r2SCAN gives LaRh3P (P4mm) a shear modulus of elasticity of 53 GPa and an elastic modulus of 142 GPa.
B3LYP gives Cu2SiS3 (Cmc21) a net spin moment of 0.00 μB/atom.
r2SCAN predicts that Ti₁₁O₁₄ (C2/m, no. 12) has a formation energy from the elements of -2.96 eV atom⁻¹.
r2SCAN gives the (110) IrMoHf₂ surface (Fm-3m, no. 225) an E_surf of 2.43 J/m2.
HSE06 predicts that Bi₂SiO₅ (Cmc2₁, no. 36) has a calculated direct gap Eg^dir of 4.06 eV, a calculated density of 7.74 g/cm3 and a decomposition energy (negative if stable) of 22 meV per atom.
r2SCAN+rVV10 predicts that Cs4MgF6 (R-3c) has a shear modulus of elasticity of 15 GPa and an elastic modulus of 38 GPa.
PBEsol, with HSE06's band energies predicts that AlGaAg₂Te₄ (I-4, no. 82) has an electron weighted mobility μw of 73 cm²/Vs and an electron mobility along the c axis of a tetragonal, trigonal or hexagonal crystal of 1700 cm²/Vs.
r2SCAN+rVV10 gives the (10-11) ZnBe₃Ta₂ surface (P6₃/mmc, no. 194) an E_surf of 3.04 J/m2.